Relaxed structures from a DFT study of Si on Hf's site next to Y on Hf's site in HfO2 (Pca21)

They can include metastable forms and reference structures, such as a clean host or a free molecule. Learned potentials proposed many of the starting structures, and made any amorphous part.

A periodic cell (Hf46O96SiY, charge -1), relaxed in HSE06:
144
Lattice="-5.245 -10.0681 5.0615 -5.245 5.0341 -10.1229 5.245 -5.0341 -10.1229" pbc="T T T"
Hf -0.111 -1.158 -17.75
O -1.41 0.185 -16.553
O -1.423 -4.831 -16.445
O -0.69 -2.156 -15.919
Hf -2.46 -6.165 -15.177
Hf 0.167 -3.84 -15.187
Hf -2.44 -1.147 -15.209
O -4.39 -8.069 -13.857
O -3.762 -5.141 -13.932
O -1.172 -4.824 -13.895
O -3.827 -0.173 -13.918
O -1.202 0.202 -13.944
O -1.909 -7.249 -13.452
O -4.525 -2.825 -13.369
O 0.707 -2.819 -13.415
O -1.913 -2.145 -13.397
Hf -2.771 -8.966 -12.687
Hf 2.425 -3.851 -12.658
Hf -0.176 -1.162 -12.655
Hf -2.825 1.196 -12.652
Y -5.297 -6.328 -12.618
Hf -0.192 -6.218 -12.649
Hf -2.782 -3.82 -12.626
O 3.574 -5.066 -11.546
O -1.427 -9.913 -11.355
O 1.088 -5.224 -11.361
O -1.442 -4.858 -11.374
O -4.042 -0.135 -11.378
O -1.429 0.211 -11.396
O -4.039 -10.224 -11.343
O -3.988 -5.123 -11.317
O -3.467 -7.772 -11.082
O -0.775 -7.266 -10.884
O 1.865 -2.867 -10.872
O -3.351 -2.792 -10.852
O -5.944 -2.16 -10.876
O -0.731 -2.18 -10.884
O -3.384 2.279 -10.889
O -6.032 -7.265 -10.706
Hf -2.41 -11.274 -10.059
Hf -5.058 -8.887 -10.086
Hf 0.15 -8.915 -10.093
Hf -2.484 -6.207 -10.134
Hf 2.744 -6.229 -10.13
Hf 0.135 -3.858 -10.119
Hf -5.097 -3.845 -10.101
Hf -2.453 -1.16 -10.124
Hf -5.097 1.18 -10.103
O 4.241 -4.792 -9.114
O -1.213 -4.875 -8.852
O -3.828 -0.198 -8.855
O -1.2 0.165 -8.863
O -3.785 -10.242 -8.829
O -1.133 -9.938 -8.801
O -3.825 -5.23 -8.818
O 1.453 -5.178 -8.845
O -6.435 -4.864 -8.819
O -6.455 0.201 -8.848
O 0.752 -7.832 -8.379
O -1.898 -7.273 -8.37
O -7.075 -2.231 -8.439
O -1.856 -12.275 -8.286
O -4.485 -7.888 -8.324
O -7.16 -7.209 -8.256
O 3.363 -7.139 -8.312
O -4.517 -2.852 -8.3
O 0.675 -2.855 -8.322
O -1.912 -2.192 -8.336
O -4.536 2.126 -8.286
Hf 2.448 -8.837 -7.574
Hf -5.417 -6.229 -7.581
Hf -0.181 -6.213 -7.588
Hf -2.802 -3.855 -7.574
Hf -8.074 -3.772 -7.565
Hf -5.421 -1.175 -7.598
Hf -0.18 -1.182 -7.585
Hf -2.794 1.152 -7.576
Hf -0.023 -11.371 -7.456
Hf -2.727 -8.947 -7.544
Hf 2.399 -3.819 -7.544
O -4.057 -10.259 -6.31
O -1.426 -10.081 -6.301
O 1.138 -10.061 -6.32
O -4.089 -5.21 -6.3
O 1.163 -5.201 -6.311
O -6.792 -4.85 -6.28
O -1.45 -4.88 -6.318
O -8.648 -2.374 -6.252
O -4.042 -0.193 -6.321
O -1.418 0.16 -6.342
O -9.611 -4.763 -6.087
O -0.752 -7.263 -5.852
O -3.31 -7.918 -5.787
O 1.907 -7.811 -5.799
O -5.922 -7.212 -5.767
O -3.338 -2.866 -5.772
O 1.881 -2.851 -5.767
O -5.97 -2.193 -5.819
O -0.735 -2.197 -5.815
O -3.311 2.172 -5.78
O -0.715 -12.589 -5.738
Hf -5.066 -8.904 -5.05
Si 0.033 -13.868 -4.962
Hf -2.474 -11.313 -5.002
Hf 0.137 -8.863 -4.991
Hf -7.659 -6.251 -4.98
Hf -2.471 -6.223 -5.043
Hf -5.088 -3.839 -5.043
Hf 0.144 -3.839 -5.024
Hf -2.451 -1.178 -5.043
O -3.838 -10.297 -3.779
O -1.247 -9.871 -3.81
O -3.817 -5.227 -3.775
O -6.403 -4.878 -3.758
O -1.215 -4.866 -3.792
O -3.831 -0.187 -3.79
O -1.19 0.178 -3.836
O -8.942 -5.443 -3.639
O -1.936 -12.318 -3.274
O -4.486 -7.912 -3.274
O -7.072 -7.3 -3.277
O -1.882 -7.227 -3.28
O -4.524 -2.849 -3.274
O -1.882 -2.202 -3.287
O 0.682 -2.845 -3.241
Hf -2.738 -8.933 -2.532
Hf -5.37 -6.255 -2.507
Hf -0.165 -6.195 -2.514
Hf -2.79 -3.852 -2.529
Hf -0.212 -1.121 -2.454
O -1.427 -4.845 -1.261
O -4.021 -10.285 -1.232
O -1.421 -9.868 -1.202
O -4.049 -5.22 -1.243
O -3.33 -7.88 -0.791
O -5.96 -7.252 -0.758
O -3.358 -2.859 -0.757
O -0.721 -2.198 -0.707
Hf -5.07 -8.914 -0.031
Hf -2.462 -6.221 -0.003
Hf -2.443 -11.23 0.057
O -3.784 -5.218 1.308
O -3.832 -10.286 1.409
O -4.503 -7.87 1.622

A periodic cell (Hf46O96SiY, charge -3), relaxed in HSE06:
144
Lattice="-5.245 -10.0681 5.0615 -5.245 5.0341 -10.1229 5.245 -5.0341 -10.1229" pbc="T T T"
Hf -0.17 -1.167 -17.712
O -1.385 0.201 -16.466
O -1.408 -4.848 -16.442
O -3.304 -2.898 -15.875
O -0.718 -2.166 -15.916
Hf -2.442 -6.208 -15.176
Hf 0.176 -3.84 -15.173
Hf -2.468 -1.156 -15.194
O -1.214 0.186 -13.957
O -3.77 -5.216 -13.902
O -1.184 -4.857 -13.917
O -3.815 -0.237 -13.867
O -4.528 -7.896 -13.39
O -1.903 -7.208 -13.365
O -4.531 -2.873 -13.355
O -1.897 -2.192 -13.4
O 0.704 -2.883 -13.342
Hf -2.783 -8.904 -12.662
Hf -0.151 -6.207 -12.663
Hf -0.173 -1.167 -12.666
Hf -5.371 -6.215 -12.636
Hf 2.454 -3.859 -12.646
Hf -2.774 -3.837 -12.634
Hf -2.798 1.175 -12.646
O -1.39 0.137 -11.46
O -4.024 -10.242 -11.403
O -1.399 -9.833 -11.374
O -3.99 -5.228 -11.378
O 1.217 -5.221 -11.403
O -1.393 -4.851 -11.392
O 3.829 -4.847 -11.383
O -4.024 -0.181 -11.363
O -3.321 -7.895 -10.863
O -0.721 -2.198 -10.858
O -5.917 -7.185 -10.839
O -0.688 -7.193 -10.845
O 1.912 -2.878 -10.788
O -3.341 -2.845 -10.839
O -5.954 -2.158 -10.817
O -3.329 2.174 -10.809
Hf -2.438 -11.234 -10.125
Hf -5.076 -8.888 -10.135
Hf 0.17 -8.88 -10.112
Hf -2.446 -6.217 -10.12
Hf 2.788 -6.202 -10.109
Hf -5.058 -3.855 -10.116
Hf 0.151 -3.873 -10.127
Hf -2.432 -1.109 -10.101
Hf -5.077 1.17 -10.115
O -1.571 0.541 -9.065
O -3.842 -10.256 -8.874
O -1.208 -9.883 -8.853
O -3.85 -5.247 -8.851
O 1.399 -5.241 -8.885
O -1.241 -4.877 -8.877
O 4.035 -4.847 -8.861
O -6.47 -4.838 -8.846
O -3.942 -0.259 -8.837
O -6.492 0.219 -8.838
O -1.935 -2.214 -8.352
O -1.935 -12.228 -8.287
O -4.546 -7.899 -8.338
O 0.709 -7.898 -8.3
O -7.154 -7.208 -8.293
O -1.907 -7.244 -8.34
O 3.316 -7.194 -8.296
O -4.573 -2.894 -8.284
O -7.18 -2.16 -8.297
O -4.562 2.177 -8.319
O 0.561 -3.05 -8.175
Si -0.337 -1.627 -7.684
Hf -0.166 -11.258 -7.603
Hf -2.815 -8.899 -7.577
Hf 2.451 -8.888 -7.575
Hf -5.438 -6.239 -7.564
Hf -0.175 -6.203 -7.581
Hf -8.049 -3.871 -7.59
Hf -2.829 -3.891 -7.573
Hf 2.434 -3.856 -7.565
Hf -5.43 -1.173 -7.594
Hf -2.804 1.186 -7.597
O -4.036 -10.291 -6.351
O 1.279 -5.319 -6.36
O -1.493 -4.947 -6.366
O 1.218 -10.275 -6.323
O -1.399 -9.869 -6.328
O -9.279 -5.217 -6.309
O -4.077 -5.206 -6.319
O -6.674 -4.858 -6.313
O -4.046 -0.17 -6.325
O -1.483 0.375 -6.252
O -0.797 -2.102 -6.061
O -3.374 -7.858 -5.852
O -0.685 -12.251 -5.801
O -0.697 -7.229 -5.774
O -8.561 -2.866 -5.77
O 2.003 -2.85 -5.796
O -3.341 -2.849 -5.792
O -5.95 -2.169 -5.767
O -5.95 -7.222 -5.738
O -3.38 2.23 -5.736
Hf 0.172 -13.931 -5.061
Hf -2.425 -11.228 -5.057
Hf -5.074 -3.853 -5.059
Y 0.115 -3.814 -5.058
Hf -2.413 -1.113 -5.132
Hf -5.085 -8.965 -4.951
Hf 0.187 -8.904 -5.047
Hf -2.471 -6.252 -5.041
Hf -7.684 -6.232 -5.026
O -3.56 -9.979 -3.967
O -1.078 -9.95 -3.794
O -9.093 -5.213 -3.801
O -3.853 -5.228 -3.794
O -6.455 -4.812 -3.788
O -3.813 -0.186 -3.802
O -1.201 0.175 -3.784
O -1.283 -4.918 -3.74
O -1.847 -2.222 -3.364
O -1.894 -7.257 -3.263
O -4.515 -2.856 -3.251
O -1.94 -12.241 -3.244
O -4.587 -7.882 -3.202
O -7.229 -7.069 -3.12
O 0.738 -2.847 -3.12
Hf -2.775 -3.864 -2.552
Hf -2.779 -8.914 -2.476
Hf -5.42 -6.198 -2.496
Hf -0.167 -6.213 -2.521
Hf -0.161 -1.173 -2.511
O -1.317 -9.85 -1.268
O -4.024 -5.178 -1.263
O -3.87 -10.184 -1.186
O -1.4 -4.831 -1.246
O -3.358 -7.806 -0.719
O -5.925 -7.145 -0.659
O -3.32 -2.843 -0.73
O -0.717 -2.168 -0.704
Hf -5.071 -8.938 -0.061
Hf -2.454 -11.212 -0.027
Hf -2.458 -6.187 0.012
O -3.851 -10.282 1.298
O -3.846 -5.216 1.272
O -4.544 -7.912 1.819

A periodic cell (Hf46O96SiY, charge -1), relaxed in DD-r2SCAN (21.2% exact exchange):
144
Lattice="-5.2256 -10.0338 5.043 -5.2256 5.0169 -10.086 5.2256 -5.0169 -10.086" pbc="T T T"
Hf -0.113 -1.152 -17.678
O -1.395 0.196 -16.485
O -1.413 -4.808 -16.383
O -0.685 -2.139 -15.845
Hf -2.455 -6.139 -15.119
Hf 0.165 -3.827 -15.128
Hf -2.434 -1.138 -15.149
O -3.754 -5.122 -13.878
O -3.822 -0.175 -13.866
O -1.208 0.211 -13.888
O -4.376 -8.044 -13.803
O -1.176 -4.798 -13.841
O -1.909 -7.215 -13.391
O 0.698 -2.812 -13.352
O -4.516 -2.818 -13.307
O -1.914 -2.126 -13.332
Hf -2.762 -8.933 -12.639
Y -5.274 -6.307 -12.567
Hf -0.192 -6.192 -12.601
Hf -2.773 -3.805 -12.577
Hf 2.417 -3.837 -12.609
Hf -0.175 -1.152 -12.605
Hf -2.815 1.192 -12.605
O 3.566 -5.039 -11.494
O -1.417 0.221 -11.35
O -4.017 -10.193 -11.295
O -1.418 -9.871 -11.313
O 1.089 -5.209 -11.317
O -3.969 -5.103 -11.272
O -1.432 -4.834 -11.33
O -4.022 -0.138 -11.334
O -3.457 -7.745 -11.034
O -0.77 -7.233 -10.832
O 1.861 -2.861 -10.819
O -3.335 -2.786 -10.797
O -0.724 -2.162 -10.83
O -5.919 -2.142 -10.825
O -3.371 2.268 -10.839
O -6.005 -7.229 -10.647
Hf 0.148 -8.883 -10.055
Hf -2.477 -6.181 -10.094
Hf 2.73 -6.204 -10.089
Hf -5.081 -3.829 -10.061
Hf 0.133 -3.844 -10.08
Hf -2.446 -1.15 -10.084
Hf -5.08 1.176 -10.064
Hf -2.405 -11.23 -10.021
Hf -5.042 -8.859 -10.045
O 4.214 -4.764 -9.071
O -3.78 -10.208 -8.793
O -1.138 -9.895 -8.767
O -3.82 -5.214 -8.784
O 1.438 -5.163 -8.811
O -1.218 -4.85 -8.817
O -6.421 -4.838 -8.782
O -3.824 -0.199 -8.821
O -6.442 0.21 -8.814
O -1.204 0.173 -8.827
O -7.054 -2.215 -8.4
O -4.476 -7.865 -8.277
O 0.742 -7.809 -8.337
O -1.898 -7.238 -8.327
O 3.341 -7.103 -8.265
O 0.666 -2.852 -8.276
O -4.507 -2.845 -8.255
O -1.911 -2.175 -8.292
O -1.857 -12.222 -8.243
O -7.142 -7.175 -8.212
O -4.529 2.114 -8.24
Hf -5.399 -6.203 -7.551
Hf -0.181 -6.186 -7.559
Hf -5.403 -1.165 -7.567
Hf -0.179 -1.174 -7.554
Hf -2.718 -8.914 -7.512
Hf 2.438 -8.806 -7.544
Hf -8.044 -3.758 -7.538
Hf -2.792 -3.841 -7.544
Hf 2.395 -3.81 -7.519
Hf -2.783 1.15 -7.546
Hf -0.026 -11.326 -7.43
O -4.035 -10.227 -6.283
O -1.413 -10.035 -6.273
O 1.139 -10.03 -6.293
O -4.066 -5.195 -6.275
O 1.167 -5.188 -6.287
O -1.436 -4.853 -6.293
O -6.761 -4.825 -6.255
O -4.022 -0.196 -6.294
O -1.408 0.167 -6.315
O -8.612 -2.371 -6.22
O -9.573 -4.748 -6.054
O -3.295 -7.894 -5.751
O 1.904 -7.789 -5.763
O -0.745 -7.227 -5.82
O -5.944 -2.175 -5.785
O -0.728 -2.179 -5.78
O -0.712 -12.541 -5.711
O -5.898 -7.177 -5.732
O -3.32 -2.861 -5.737
O 1.88 -2.847 -5.736
O -3.296 2.161 -5.746
Hf -2.465 -11.269 -4.983
Hf -5.05 -8.872 -5.028
Hf 0.135 -8.833 -4.971
Hf -7.638 -6.221 -4.963
Hf -2.464 -6.196 -5.023
Hf -5.072 -3.825 -5.023
Hf 0.142 -3.826 -5.006
Hf -2.444 -1.17 -5.021
Si 0.027 -13.819 -4.94
O -3.831 -10.265 -3.763
O -1.249 -9.831 -3.793
O -3.812 -5.212 -3.76
O -1.219 -4.841 -3.778
O -3.825 -0.188 -3.772
O -1.194 0.187 -3.815
O -6.389 -4.853 -3.744
O -8.918 -5.426 -3.622
O -1.935 -12.267 -3.252
O -7.055 -7.265 -3.256
O -1.884 -7.193 -3.255
O -1.882 -2.185 -3.261
O -4.479 -7.89 -3.247
O -4.515 -2.843 -3.25
O 0.672 -2.839 -3.218
Hf -2.73 -8.902 -2.52
Hf -5.354 -6.229 -2.497
Hf -0.166 -6.169 -2.504
Hf -2.782 -3.838 -2.519
Hf -0.212 -1.115 -2.439
O -1.417 -4.819 -1.255
O -4.003 -10.253 -1.225
O -1.412 -9.827 -1.194
O -4.03 -5.204 -1.237
O -3.314 -7.857 -0.774
O -5.936 -7.218 -0.744
O -3.342 -2.853 -0.742
O -0.716 -2.18 -0.688
Hf -5.054 -8.883 -0.029
Hf -2.455 -6.195 -0.001
Hf -2.438 -11.188 0.06
O -3.779 -5.204 1.306
O -3.826 -10.253 1.407
O -4.495 -7.846 1.626

A periodic cell (Hf46O96SiY, charge -3), relaxed in DD-r2SCAN (21.2% exact exchange):
144
Lattice="-5.2256 -10.0338 5.043 -5.2256 5.0169 -10.086 5.2256 -5.0169 -10.086" pbc="T T T"
Hf -0.173 -1.162 -17.65
O -1.399 -4.829 -16.383
O -1.376 0.203 -16.409
O -3.289 -2.896 -15.808
O -0.712 -2.154 -15.85
Hf -2.436 -6.189 -15.122
Hf 0.169 -3.831 -15.117
Hf -2.463 -1.153 -15.141
O -3.761 -5.206 -13.852
O -1.188 -4.839 -13.867
O -1.22 0.188 -13.907
O -3.81 -0.243 -13.821
O -4.518 -7.879 -13.333
O -1.903 -7.182 -13.306
O -4.519 -2.871 -13.295
O 0.693 -2.886 -13.282
O -1.897 -2.181 -13.346
Hf -2.774 -8.88 -12.618
Hf -5.35 -6.197 -12.589
Hf -0.152 -6.189 -12.619
Hf 2.445 -3.852 -12.604
Hf -2.763 -3.828 -12.587
Hf -0.173 -1.166 -12.621
Hf -2.786 1.164 -12.601
O -4.004 -10.216 -11.364
O 1.218 -5.213 -11.365
O -1.383 -4.837 -11.353
O -1.376 0.137 -11.416
O -1.388 -9.796 -11.334
O -3.97 -5.216 -11.337
O 3.82 -4.83 -11.346
O -4.002 -0.189 -11.324
O -3.306 -7.879 -10.816
O -5.891 -7.158 -10.788
O -0.681 -7.165 -10.794
O -3.326 -2.844 -10.786
O -0.722 -2.198 -10.82
O -5.929 -2.148 -10.769
O -3.318 2.161 -10.765
O 1.909 -2.881 -10.738
Hf -2.431 -11.195 -10.089
Hf -5.06 -8.863 -10.098
Hf 0.167 -8.856 -10.076
Hf -2.441 -6.2 -10.084
Hf 2.774 -6.182 -10.074
Hf 0.147 -3.868 -10.096
Hf -5.043 -3.847 -10.078
Hf -2.423 -1.106 -10.063
Hf -5.06 1.16 -10.082
O -1.595 0.563 -9.04
O 1.382 -5.23 -8.855
O -3.838 -10.231 -8.843
O -1.214 -9.846 -8.821
O -3.846 -5.24 -8.819
O -1.248 -4.855 -8.847
O -6.454 -4.821 -8.814
O 4.008 -4.826 -8.833
O -3.94 -0.268 -8.809
O -6.479 0.221 -8.809
O -4.536 -7.884 -8.299
O 0.699 -7.88 -8.261
O -7.135 -7.181 -8.253
O -1.909 -7.216 -8.299
O 3.293 -7.164 -8.257
O -1.936 -2.2 -8.31
O -7.161 -2.149 -8.256
O -4.558 2.161 -8.281
O -1.937 -12.182 -8.246
O -4.564 -2.894 -8.242
O 0.552 -3.042 -8.14
Si -0.343 -1.629 -7.675
Hf -0.167 -11.221 -7.577
Hf -0.178 -6.184 -7.555
Hf -8.02 -3.864 -7.565
Hf -5.413 -1.17 -7.567
Hf -2.804 1.186 -7.566
Hf -2.808 -8.876 -7.547
Hf 2.44 -8.862 -7.548
Hf -5.419 -6.223 -7.534
Hf -2.821 -3.887 -7.549
Hf 2.424 -3.848 -7.54
O -4.015 -10.272 -6.326
O 1.218 -10.249 -6.301
O -1.389 -9.834 -6.304
O 1.276 -5.306 -6.341
O -9.239 -5.209 -6.29
O -4.057 -5.196 -6.296
O -1.485 -4.929 -6.346
O -6.643 -4.841 -6.291
O -4.029 -0.175 -6.304
O -1.475 0.38 -6.239
O -0.781 -2.075 -6.051
O -0.678 -12.206 -5.77
O -3.365 -7.841 -5.824
O 2.002 -2.852 -5.766
O -3.32 -2.848 -5.763
O -5.925 -7.198 -5.703
O -0.693 -7.203 -5.744
O -8.524 -2.868 -5.739
O -5.922 -2.157 -5.734
O -3.366 2.214 -5.699
Hf -2.406 -1.108 -5.121
Hf 0.17 -13.889 -5.046
Hf -2.416 -11.194 -5.039
Hf 0.184 -8.879 -5.029
Hf -7.658 -6.213 -5.009
Hf -2.466 -6.234 -5.026
Hf -5.057 -3.845 -5.042
Y 0.106 -3.797 -5.043
Hf -5.071 -8.95 -4.921
O -3.531 -9.936 -3.958
O -1.073 -9.916 -3.777
O -9.07 -5.204 -3.791
O -3.848 -5.221 -3.781
O -6.439 -4.793 -3.778
O -3.806 -0.196 -3.792
O -1.206 0.177 -3.776
O -1.287 -4.902 -3.73
O -1.841 -2.217 -3.356
O -1.939 -12.195 -3.221
O -4.581 -7.871 -3.169
O -1.894 -7.228 -3.243
O -4.504 -2.857 -3.23
O -7.216 -7.034 -3.091
O 0.729 -2.847 -3.098
Hf -2.761 -8.888 -2.464
Hf -5.402 -6.179 -2.488
Hf -0.166 -6.193 -2.515
Hf -2.765 -3.857 -2.546
Hf -0.162 -1.17 -2.504
O -1.307 -9.817 -1.261
O -4.001 -5.172 -1.26
O -3.856 -10.162 -1.192
O -1.388 -4.812 -1.245
O -3.338 -7.795 -0.699
O -3.305 -2.843 -0.72
O -0.714 -2.157 -0.695
O -5.898 -7.116 -0.642
Hf -5.054 -8.913 -0.066
Hf -2.447 -11.178 -0.028
Hf -2.451 -6.166 0.011
O -3.846 -10.255 1.287
O -3.841 -5.206 1.266
O -4.536 -7.897 1.824

A periodic cell (Hf46O96SiY, charge -1), relaxed in r2SCAN:
144
Lattice="-5.2462 -10.0603 5.0588 -5.2462 5.0301 -10.1176 5.2462 -5.0301 -10.1176" pbc="T T T"
Hf -0.115 -1.154 -17.74
O -1.405 0.198 -16.537
O -1.422 -4.817 -16.433
O -0.685 -2.145 -15.895
Hf -2.46 -6.156 -15.166
Hf 0.166 -3.837 -15.179
Hf -2.444 -1.142 -15.201
O -3.764 -5.136 -13.921
O -1.173 -4.806 -13.88
O -3.833 -0.179 -13.909
O -1.21 0.213 -13.932
O -4.399 -8.065 -13.837
O -1.918 -7.232 -13.428
O 0.697 -2.818 -13.394
O -1.925 -2.132 -13.375
O -4.538 -2.826 -13.349
Hf -2.774 -8.956 -12.682
Hf 2.425 -3.845 -12.652
Y -5.297 -6.322 -12.61
Hf -0.192 -6.207 -12.643
Hf -2.784 -3.814 -12.619
Hf -0.178 -1.155 -12.649
Hf -2.828 1.195 -12.648
O 3.572 -5.054 -11.532
O -1.443 -4.844 -11.362
O -4.042 -0.14 -11.369
O -1.428 0.224 -11.385
O -4.038 -10.223 -11.333
O -1.428 -9.893 -11.346
O 1.087 -5.224 -11.349
O -3.989 -5.118 -11.305
O -3.464 -7.768 -11.065
O -0.769 -7.25 -10.863
O 1.871 -2.869 -10.853
O -0.725 -2.168 -10.865
O -5.939 -2.148 -10.856
O -3.382 2.273 -10.872
O -3.346 -2.792 -10.83
O -6.026 -7.248 -10.679
Hf -2.418 -11.259 -10.06
Hf -5.062 -8.882 -10.079
Hf 0.149 -8.905 -10.092
Hf -2.487 -6.197 -10.128
Hf 2.739 -6.221 -10.121
Hf 0.132 -3.852 -10.113
Hf -5.1 -3.839 -10.094
Hf -2.455 -1.152 -10.119
Hf -5.101 1.179 -10.098
O 4.23 -4.779 -9.102
O -1.205 0.176 -8.853
O -3.791 -10.234 -8.821
O -1.137 -9.92 -8.793
O -3.83 -5.23 -8.808
O 1.446 -5.179 -8.836
O -1.218 -4.861 -8.843
O -6.441 -4.849 -8.809
O -3.835 -0.202 -8.847
O -6.464 0.213 -8.84
O 0.742 -7.831 -8.362
O -1.909 -7.257 -8.352
O -7.087 -2.217 -8.42
O -1.871 -12.252 -8.274
O -4.498 -7.886 -8.302
O 3.351 -7.125 -8.289
O -4.528 -2.853 -8.279
O 0.666 -2.858 -8.302
O -1.921 -2.181 -8.318
O -4.549 2.121 -8.265
O -7.172 -7.193 -8.236
Hf 2.447 -8.832 -7.57
Hf -5.42 -6.219 -7.576
Hf -0.182 -6.203 -7.585
Hf -2.803 -3.851 -7.569
Hf -8.075 -3.77 -7.561
Hf -5.423 -1.168 -7.592
Hf -0.181 -1.176 -7.58
Hf -2.795 1.152 -7.573
Hf -0.041 -11.344 -7.471
Hf -2.733 -8.934 -7.538
Hf 2.403 -3.819 -7.544
O -4.057 -10.256 -6.302
O -1.426 -10.056 -6.293
O 1.14 -10.07 -6.312
O -4.086 -5.211 -6.292
O 1.167 -5.205 -6.305
O -1.445 -4.865 -6.311
O -6.788 -4.836 -6.273
O -4.04 -0.197 -6.313
O -1.417 0.171 -6.333
O -8.623 -2.406 -6.209
O -9.617 -4.768 -6.079
O -3.306 -7.914 -5.768
O 1.914 -7.814 -5.781
O -0.744 -7.247 -5.836
O -3.328 -2.869 -5.753
O 1.891 -2.854 -5.753
O -5.953 -2.174 -5.797
O -0.727 -2.184 -5.798
O -3.307 2.168 -5.766
O -0.71 -12.566 -5.734
O -5.919 -7.196 -5.749
Si 0.03 -13.852 -4.958
Hf -2.476 -11.298 -5.002
Hf -5.071 -8.896 -5.047
Hf 0.136 -8.859 -4.99
Hf -7.667 -6.238 -4.982
Hf -2.473 -6.212 -5.041
Hf -5.091 -3.834 -5.041
Hf 0.144 -3.835 -5.024
Hf -2.452 -1.173 -5.039
O -3.842 -10.293 -3.774
O -1.25 -9.854 -3.804
O -3.823 -5.228 -3.77
O -6.41 -4.862 -3.753
O -1.22 -4.853 -3.788
O -3.834 -0.19 -3.782
O -1.194 0.19 -3.825
O -8.951 -5.442 -3.637
O -1.945 -12.3 -3.265
O -4.499 -7.911 -3.255
O -7.085 -7.283 -3.263
O -1.896 -7.211 -3.262
O -4.534 -2.851 -3.257
O -1.891 -2.191 -3.271
O 0.672 -2.846 -3.227
Hf -2.741 -8.925 -2.53
Hf -5.376 -6.245 -2.508
Hf -0.167 -6.186 -2.514
Hf -2.792 -3.848 -2.53
Hf -0.211 -1.116 -2.447
O -1.426 -4.83 -1.257
O -4.022 -10.281 -1.227
O -1.421 -9.851 -1.198
O -4.05 -5.22 -1.24
O -3.324 -7.878 -0.771
O -5.956 -7.235 -0.744
O -3.353 -2.861 -0.744
O -0.717 -2.186 -0.689
Hf -5.073 -8.905 -0.029
Hf -2.463 -6.211 -0.004
Hf -2.448 -11.216 0.059
O -3.793 -5.221 1.31
O -3.838 -10.284 1.412
O -4.518 -7.866 1.642
